Calculated properties

| Compound | Symmetry | Theory | Result |
|---|---|---|---|
| CsYCdCl6 | P312 | r²SCAN+rVV10 | EFG V_zz (Cs) -4.42 ×10²¹ V/m²; η_Q(Cs) 0.00; unsigned quadrupole coupling constant (QCC) of Cs 0.366 MHz; highest Cs NQR frequency 0.079 MHz; EFG V_zz (Y) -0.156 ×10²¹ V/m²; η_Q(Y) 0.00 |
| α-HfNBr | - | r²SCAN+rVV10 | EFG V_zz (Hf) 25.0 ×10²¹ V/m²; η_Q(Hf) 0.53; unsigned quadrupole coupling constant (QCC) of Hf 2038 MHz; highest Hf NQR frequency 424 MHz; EFG V_zz (N) 0.68 ×10²¹ V/m²; η_Q(N) 0.93 |
| Yb2Cu2Al | Immm, #71 | r²SCAN | EFG V_zz (Cu) 5.46 ×10²¹ V/m²; η_Q(Cu) 0.00; unsigned quadrupole coupling constant (QCC) of Cu 29.1 MHz; highest Cu NQR frequency 14.5 MHz; EFG V_zz (Al) 1.22 ×10²¹ V/m²; η_Q(Al) 0.21 |
| PtIn6Ge2 | P-62m, #189 | r²SCAN | EFG V_zz (Ge) 2.65 ×10²¹ V/m²; η_Q(Ge) 0.00; unsigned quadrupole coupling constant (QCC) of Ge 12.5 MHz; highest Ge NQR frequency 2.09 MHz |
| Ba6Co2ON6 | R-3, #148 | r²SCAN | EFG V_zz (Ba) -9.54 ×10²¹ V/m²; η_Q(Ba) 0.60; unsigned quadrupole coupling constant (QCC) of Ba 54.4 MHz; highest Ba NQR frequency 28.8 MHz; EFG V_zz (Co) 2.43 ×10²¹ V/m²; η_Q(Co) 0.65 |
| ScMgTl2 | P4/mmm | r²SCAN | EFG V_zz (Sc) -0.51 ×10²¹ V/m²; η_Q(Sc) 0.00; unsigned quadrupole coupling constant (QCC) of Sc 2.72 MHz; highest Sc NQR frequency 0.583 MHz; EFG V_zz (Mg) 0.71 ×10²¹ V/m²; η_Q(Mg) 0.00 |
| TlNO2 | P3121, #152 | r²SCAN | EFG V_zz (O) -18.9 ×10²¹ V/m²; η_Q(O) 0.55; unsigned quadrupole coupling constant (QCC) of O 11.7 MHz; highest O NQR frequency 3.33 MHz |
| Ba2SnTe2S2 | P21/m, #11 | r²SCAN+rVV10 | EFG V_zz (Sn) 2.65 ×10²¹ V/m²; η_Q(Sn) 0.75; EFG V_zz (S) 11.5 ×10²¹ V/m²; η_Q(S) 0.10; unsigned quadrupole coupling constant (QCC) of S 19.4 MHz; highest S NQR frequency 9.69 MHz |
| Na2PbHgCl6 | R3, #146 | r²SCAN+rVV10 | EFG V_zz (Pb) 5.18 ×10²¹ V/m²; η_Q(Pb) 0.00 |
| ZrPtZn | Cmcm, #63 | r²SCAN | EFG V_zz (Zr) 2.75 ×10²¹ V/m²; η_Q(Zr) 0.21; unsigned quadrupole coupling constant (QCC) of Zr 11.7 MHz; highest Zr NQR frequency 3.48 MHz; EFG V_zz (Zn) 6.83 ×10²¹ V/m²; η_Q(Zn) 0.30 |
| CaAu | Pnma, #62 | r²SCAN | EFG V_zz (Ca) -1.20 ×10²¹ V/m²; η_Q(Ca) 0.75; unsigned quadrupole coupling constant (QCC) of Ca 1.18 MHz; highest Ca NQR frequency 0.238 MHz |
| RbNiMnS3 | P21/m | r²SCAN | EFG V_zz (Rb) -5.29 ×10²¹ V/m²; η_Q(Rb) 0.84; unsigned quadrupole coupling constant (QCC) of Rb 17.1 MHz; highest Rb NQR frequency 9.48 MHz; EFG V_zz (Mn) -1.14 ×10²¹ V/m²; η_Q(Mn) 0.27 |
| SrAg3Al | Cmcm | r²SCAN | EFG V_zz (Sr) 3.61 ×10²¹ V/m²; η_Q(Sr) 0.19; unsigned quadrupole coupling constant (QCC) of Sr 26.6 MHz; highest Sr NQR frequency 4.42 MHz; EFG V_zz (Al) -0.68 ×10²¹ V/m²; η_Q(Al) 0.74 |
| LaRhIn5 | P4/mmm, #123 | r²SCAN | EFG V_zz (La) -0.35 ×10²¹ V/m²; η_Q(La) 0.00; unsigned quadrupole coupling constant (QCC) of La 1.75 MHz; highest La NQR frequency 0.375 MHz; EFG V_zz (Rh) -0.96 ×10²¹ V/m²; η_Q(Rh) 0.00 |
| Pd4GeP | Pnma, #62 | r²SCAN | EFG V_zz (Ge) 7.28 ×10²¹ V/m²; η_Q(Ge) 0.74; unsigned quadrupole coupling constant (QCC) of Ge 34.5 MHz; highest Ge NQR frequency 5.48 MHz; EFG V_zz (P) -2.31 ×10²¹ V/m²; η_Q(P) 0.57 |
| CaY2Ga6 | P6/mmm, #191 | r²SCAN | EFG V_zz (Ca) 0.43 ×10²¹ V/m²; η_Q(Ca) 0.00; unsigned quadrupole coupling constant (QCC) of Ca 0.427 MHz; highest Ca NQR frequency 0.091 MHz; EFG V_zz (Y) 1.43 ×10²¹ V/m²; η_Q(Y) 0.00 |